Calculated properties

In experiments on Mg0.5Zn0.5O (alloy), the band gap is 4.5 eV (film).
Q: What does hybrid DFT (HSE06) give for ZnMgO<sub>2</sub> [Cm, no. 8]?
A: The computed band-gap energy is 3.6 eV.

Task: estimate the LAK result for GeSi<sub>3</sub>O<sub>8</sub> [P3, no. 143].
Answer: computed band-gap energy 5.2 eV

Q: What does HSE06@PBE give for magnesium aluminate [Imma, no. 74]?
A: The computed band-gap energy is 6.6 eV.

Q: What does DFT (PBE) give for RbHgBr3 [Pm-3m]?
A: The computed band-gap energy is 0.0 eV.

Q: What does hybrid DFT (HSE06) give for GaAl<sub>2</sub>P<sub>2</sub>As [P3m1, no. 156]?
A: The computed band-gap energy is 1.9 eV.

Q: What does PBEsol+D3(BJ) give for Cd<sub>2</sub>SeTe [Cm, no. 8] (-1% equibiaxial strain in (001))?
A: The computed band-gap energy is 0.3 eV.

Task: estimate the PW91 result for PF<sub>4</sub>Br [P4/nmm, no. 129].
Answer: computed band-gap energy 2.3 eV

Task: estimate the PBE+D3(BJ) result for Al<sub>2</sub>PAs [P3m1, no. 156] (+2% biaxial (0001) strain at constant perpendicular cell length).
Answer: computed band-gap energy 1.4 eV

Task: estimate the hybrid DFT (HSE06) result for perovskite-type rubidium niobate [Amm2, no. 38].
Answer: computed band-gap energy 3.7 eV

Q: What does LAK give for Heusler InNi<sub>2</sub>Ti?
A: The computed band-gap energy is 0.0 eV.

As measured, SnO (P4/nmm) has a band gap of 0.7 eV (indirect, optical absorption).
Task: estimate the PBE+D3(BJ) result for tin monoxide [Cmce, no. 64] (relaxed from Cmc2_1).
Answer: computed band-gap energy 1.2 eV

Task: estimate the GW (G0W0 from PBE) result for selenium disulfide [C2, no. 5] (under 2 GPa).
Answer: computed band-gap energy 1.7 eV

Task: estimate the HSE06@PBE result for a sheet of Mo<sub>2</sub>S<sub>3</sub>Se.
Answer: computed band-gap energy 2.3 eV

Q: What does HSE06@PBE give for Zn3S2Se [P3m1] (-1.2% biaxial strain in the (11-20) plane)?
A: The computed band-gap energy is 2.5 eV.

As measured, unstrained CuAlTe2 (I-42d) has a band gap of 2.06 eV.
Q: What does hybrid DFT (HSE06) give for chalcopyrite copper aluminum ditelluride (+1.2% [110] uniaxial strain)?
A: The computed band-gap energy is 1.9 eV.

Q: What does revPBE give for T2-Al<sub>2</sub>MgC<sub>2</sub>?
A: The computed band-gap energy is 1.7 eV.

In the lab, unstrained RbI (Fm-3m) shows a band gap of 6.24 eV (from Wannier series limit, n=1 and 2 lines, optical exciton series).
Q: What does RPBE give for CsCl-type rubidium iodide (+2% biaxial (001) strain at constant perpendicular cell length)?
A: The computed band-gap energy is 3.2 eV.

Q: What does r2SCAN+rVV10 give for ZrTiGe<sub>2</sub>O<sub>8</sub> [I-4m2, no. 119]?
A: The computed band-gap energy is 3.2 eV.

Experimentally, unstrained CdS (hexagonal, P63mc) has a band gap of 2.42 eV.
Task: estimate the HSE06@PBE result for cadmium sulfide [P6<sub>3</sub>mc, no. 186] (constrained to the CdSe lattice).
Answer: computed band-gap energy 1.8 eV

Task: estimate the DFT (PBEsol) result for Zn<sub>2</sub>Mg<sub>2</sub>SSe<sub>3</sub> [P3m1, no. 156] (+0.5% equibiaxial strain in (0001)).
Answer: computed band-gap energy 1.8 eV

Q: What does DFT (PBE) give for YLuO3 [R3c] (+1.5% uniaxial strain along [11-20], other dimensions held)?
A: The computed band-gap energy is 4.5 eV.

Experimentally, unstrained GeO2 (rutile, P42/mnm) has a band gap of 4.68 eV.
Q: What does DFT (LDA) give for rutile germanium dioxide (+1% [100] uniaxial strain)?
A: The computed band-gap energy is 2.0 eV.

Task: estimate the DFT (PBEsol) result for PdCo<sub>3</sub> [P-6m2, no. 187].
Answer: computed band-gap energy 0.0 eV

Q: What does PBE+D3(BJ) give for HfPtSe4 [P2/m] (remark: doubtful: the gap is so narrow that the bands may be crossed or inverted)?
A: The computed band-gap energy is 0.0 eV.